First-principles data

Zr$_2$SeTe$_3$ [P3m1], +2.4% uniaxial deformation along [1$\bar{1}$00]
functional: DFT-LDA
density of states within about 0.4 eV of the Fermi energy: 0.472 states/eV per atom

HfTaTi2O8 [Pmmm], +1% biaxial strain in the (001) plane
functional: r²SCAN
remark: doubtful: the run may have ended in a false, metastable or unconverged electronic or spin state
density of states within about 0.4 eV of the Fermi energy: 0.371 states/eV per atom
spin polarization around the Fermi energy: 51.47 %
strain energy: 4.163 meV atom⁻¹